DFT results

Compound	Case	Method	Remark	Thermochemical reaction threshold ΔE(0 K) [eV]
gas-phase dissociative ionization e⁻ + GeH3(OiPr) → GeH2(OiPr)⁺ + H + 2 e⁻	-	r2SCAN-D4//ωB97X-D3(BJ)	not checked against measurements	10.51
O⁻ + SbOBr⁺ ion-pair channel of gas-phase SbO2Br under electron impact	-	r2SCAN-D4//ωB97X-D3(BJ)	not checked against measurements	10.58
gas-phase dissociative attachment (e + BH2(OH2) → H + BH(OH2)⁻, anion made up of weakly associated fragments)	-	r2SCAN-D4//ωB97X-D3(BJ)	not checked against measurements; the neutral has a lower form	0.09
the gas-phase ion-pair formation e⁻ + AcOH → HOCO⁺ + CH3⁻ + e⁻	parent molecule: acetic acid	ωB97M-V//ωB97X-D3(BJ)	not checked against measurements	12.00
gas-phase dissociative ionization e⁻ + Mo(vinyl)F5 → Mo(vinyl)F4⁺ + F + 2 e⁻	-	r2SCAN-D4//ωB97X-D3(BJ)	not checked against measurements	12.31
gas-phase dissociative ionization e⁻ + AsCl2(NEtMe) → AsCl(NEtMe) + Cl⁺ + 2 e⁻	-	B2GP-PLYP-D3(BJ)//ωB97X-D3(BJ)	not checked against measurements	16.18
Si(NH2)3⁻ + Cl dissociation channel of electron attachment to an isolated SiCl(NH2)3 molecule	-	PBE0-D3(BJ)//ωB97X-D3(BJ)	not checked against measurements	4.39
NH3⁺ + AlH3 + 2e⁻ fragmentation channel of gas-phase AlH3(NH3) under electron impact	-	ωB97M-V//ωB97X-D3(BJ)	not checked against measurements	11.23